DFT results

Task: estimate the BEEF-vdW result for tetragonal Ir$_3$Mn (I4/mmm).
Answer: electronic density of states near the Fermi level (within about 0.4 eV) 0.936 states/eV per atom and maximum atom-resolved spin moment 2.856 μB

Q: What does DFT (PBEsol) give for Ag substituting for Mg in cubic MgSr$_2$Zn (Fm$\bar{3}$m) (substituted fraction x = 1/8)?
A: The electronic density of states near the Fermi level (within about 0.4 eV) is 0.782 states/eV per atom.

Q: What does hybrid DFT (HSE06) give for orthorhombic Ge$_3$Pb$_3$Sn$_2$ (Fmm2)?
A: The electronic density of states near the Fermi level (within about 0.4 eV) is 0.119 states/eV per atom.

Task: estimate the DFT (PBEsol) result for neutral antisite Si on the Al sublattice in tetragonal Al$_2$LaSi$_2$ (I4/mmm) (45-atom supercell).
Answer: electronic density of states near the Fermi level (within about 0.4 eV) 0.542 states/eV per atom

Q: What does r2SCAN+D3(BJ) give for monoclinic C$_2$N$_2$S$_4$Sc$_5$Y$_3$ (Cm)?
A: The electronic density of states near the Fermi level (within about 0.4 eV) is 0.245 states/eV per atom and the mixing energy relative to Y$_4$CNS$_2$ and Sc$_4$CNS$_2$ in the P2/m structure is 38.08 meV atom⁻¹.

Task: estimate the hybrid DFT (HSE06) result for triclinic Au$_{18}$Pd$_{13}$Pt$_2$ (P1) (dopants close together).
Answer: electronic density of states near the Fermi level (within about 0.4 eV) 0.406 states/eV per atom

Task: estimate the r2SCAN+SOC result for HfTa2Si2 (P4/mbm).
Answer: electronic density of states near the Fermi level (within about 0.4 eV) 0.245 states/eV per atom

Task: estimate the HSE03 result for neutral interstitial Te in tetragonal AgAl$_2$Te$_4$ (P$\bar{4}$2m) (28-atom supercell).
Answer: electronic density of states near the Fermi level (within about 0.4 eV) 0.287 states/eV per atom

Task: estimate the r2SCAN+SOC result for monoclinic CaIrLaZn (C2).
Answer: electronic density of states near the Fermi level (within about 0.4 eV) 0.625 states/eV per atom

Q: What does r2SCAN+D3(BJ)+SOC give for a neutral missing Si atom in A15 SiW$_3$ (32-atom supercell)?
A: The electronic density of states near the Fermi level (within about 0.4 eV) is 0.401 states/eV per atom.

Q: What does HISS give for Hf substituting for Y in orthorhombic IrSiY (Pnma) (x_Hf = 6.25%)?
A: The electronic density of states near the Fermi level (within about 0.4 eV) is 0.188 states/eV per atom.

Q: What does hybrid DFT (HSE06) give for Mg substituting for Zn (site 3 of 3) in monoclinic YZn$_{12}$ (C2/m) (substituted fraction x = 1/24)?
A: The electronic density of states near the Fermi level (within about 0.4 eV) is 0.198 states/eV per atom.